- KLiSe2 in I-42d: r²SCAN+rVV10 reflectance (450 nm) 11 %, reflectance (550 nm) 8 %, reflectance (633 nm) 53 %, reflectance (650 nm) 56 %
- CrNi6Al in P4/mmm: DFT-r2SCAN colour CIELAB (L*) 86, colour CIELAB (a*) 0.00, colour CIELAB (b*) 4, colour CIELAB (C*) 4
- CaCuSn4 in Cmcm: DFT-r2SCAN mean Bader charge (Ca) 1.38 e, mean Bader charge (Cu) -0.34 e, mean Bader charge (Sn) -0.26 e
- SrLaAlS4 in P2_1/m: DFT-r2SCAN (remark: elastically unstable) elastic constant (C44) 16.1 GPa, elastic constant (C55) 34.3 GPa, elastic constant (C66) -6.5 GPa, elastic constant (C15) -16.7 GPa, elastic constant (C25) 0.4 GPa, elastic constant (C35) -1.3 GPa
- C11H9Cl2NO6 in P-1: r²SCAN+rVV10 mean Bader charge (C) 0.49 e, mean Bader charge (H) 0.41 e, mean Bader charge (O) -1.21 e, mean Bader charge (N) -1.36 e, mean Bader charge (Cl) -0.22 e
- Rb2HgGeBr6 in R-3: DFT-HSE06 calculated least direct gap 1.93 eV, calculated band gap with spin-orbit coupling 0.97 eV, calculated least direct gap with spin-orbit coupling 1.91 eV
- RhSb in P6_3/mmc: DFT-r2SCAN energy of formation -0.52 eV per atom
- Pt6ZnSn in P4/mmm: DFT-r2SCAN shear modulus 73.7 GPa, Young's modulus 199 GPa, Poisson ratio 0.35, density 18.1 g/cm³, hydrostatic bulk modulus 228 GPa, universal anisotropy index 0.26
- Ba2LaIn2Bi4 in C2/m: r²SCAN+rVV10 mean Bader basin volume (Ba) 31.2 Å³, mean Bader basin volume (La) 25.1 Å³, mean Bader basin volume (In) 27.7 Å³, mean Bader basin volume (Bi) 46.3 Å³
- Cs2Rb3TlBr6 in C2/m: r²SCAN+rVV10 mean electron mass 0.75 electron masses
- KBSe4 in C2/c: r²SCAN+rVV10 mean Bader charge (K) 0.83 e, mean Bader charge (B) 0.88 e, mean Bader charge (Se) -0.43 e
- Tl3Tb2YTe6 in C2/m: r²SCAN+rVV10 volume 34.1 Å³ per atom
- Zr3Tc2Au in P4/mmm: DFT-r2SCAN interband ε2 (0.5 eV) 44, interband ε2 (0.75 eV) 26, interband ε2 (1 eV) 21, interband ε2 (1.25 eV) 21, interband ε2 (1.5 eV) 25, interband ε2 (2 eV) 22
- MgZr2Rh5B2 in P4/mbm: DFT-r2SCAN quadrupole coupling size (Zr) 13.9 MHz, highest NQR line (Zr) 3.83 MHz, field gradient Vzz (B) -0.31 ×10²¹ V/m², field gradient's asymmetry (B) 0.81, quadrupole coupling size (B) 0.301 MHz, highest NQR line (B) 0.166 MHz
- Ti6CoAs2 in P-62m: DFT-r2SCAN quadrupole coupling size (As) 7.14 MHz, highest NQR line (As) 3.58 MHz
- Ca2NiIr4P3 in P-4m2: DFT-r2SCAN nearest neighbours (Ir–P) 2.25 Å, nearest neighbours (Ni–Ir) 2.38 Å, nearest neighbours (Ca–Ir) 3.07 Å
- C13H16Cl3NO7 in P-1: r²SCAN+rVV10 mean Bader charge (C) 0.66 e, mean Bader charge (H) 0.10 e, mean Bader charge (O) -1.20 e, mean Bader charge (N) -1.30 e, mean Bader charge (Cl) -0.16 e
- Nb3SiS6 in P6_322: DFT-r2SCAN energy of formation -1.08 eV per atom
- TlHg3Se2 in C2/m: r²SCAN+rVV10 states at the Fermi level 0.003 per eV per atom
- Sc4GeCBi in Cmcm: DFT-r2SCAN electrons per atom (filled shells, Sc 3d) 1.8, band centre from the Fermi level (filled shells, Sc 3d) -2.61 eV, electrons per atom (filled shells, Ge 4s) 1.5, band centre from the Fermi level (filled shells, Ge 4s) -8.64 eV, electrons per atom (filled shells, Ge 4p) 3.5, band centre from the Fermi level (filled shells, Ge 4p) -2.31 eV
- GdLuS3 in Cmcm: DFT-r2SCAN nearest neighbours (Lu–S) 2.61 Å, nearest neighbours (Gd–S) 2.73 Å
- CaY2Ga6 in P6/mmm: DFT-r2SCAN interband ε2 (0.5 eV) 38, interband ε2 (0.75 eV) 20, interband ε2 (1 eV) 17, interband ε2 (1.25 eV) 14, interband ε2 (1.5 eV) 13, interband ε2 (2 eV) 17
- Ac2IrTe in R-3m: r²SCAN+rVV10 wavelength (dip in reflectance) 550 nm, reflectance (dip in reflectance) 31 %
- Ca4ScGa5 in P4/mmm: DFT-r2SCAN states at the Fermi level 0.42 per eV per atom